{"compound": "La6CoTe2", "space_group": "P-62m", "method": "r2SCAN+rVV10", "D_calc [g/cm³]": 7.11}
{"compound": "Ta2NiS5", "space_group": "Cmcm", "method": "r2SCAN+rVV10", "D_calc [g/cm³]": 6.12}
{"compound": "Ba2LaBiO6", "space_group": "Pn-3", "method": "r²SCAN", "D_calc [g/cm³]": 6.96}
{"compound": "YMg6Al", "space_group": "Amm2", "method": "r²SCAN", "remark": "elastically unstable", "D_calc [g/cm³]": 2.36}
{"compound": "La12Co6Al", "space_group": "Im-3", "method": "r²SCAN", "D_calc [g/cm³]": 6.49}
{"compound": "Y3MnCo8", "space_group": "R3m", "method": "r²SCAN", "D_calc [g/cm³]": 7.44}
{"compound": "Sr2MgPt4In3", "space_group": "P-4m2", "method": "r²SCAN", "D_calc [g/cm³]": 9.52}
{"compound": "Mg2Pd4In3", "space_group": "P-3m1", "method": "r²SCAN", "remark": "elastically unstable", "D_calc [g/cm³]": 8.66}
{"compound": "Mn(C4H4N2)2(SeCN)2", "space_group": "C2/m", "method": "r2SCAN+rVV10", "D_calc [g/cm³]": 2.10}
{"compound": "Nb2Te3O11", "space_group": "P21212", "method": "r²SCAN", "D_calc [g/cm³]": 4.99}
{"compound": "Mn3FeSn2(PO4)6", "space_group": "P1", "method": "r2SCAN+U", "D_calc [g/cm³]": 3.83}
{"compound": "Sr5V3O12(O2)", "space_group": "P63/m", "method": "r²SCAN", "D_calc [g/cm³]": 4.17}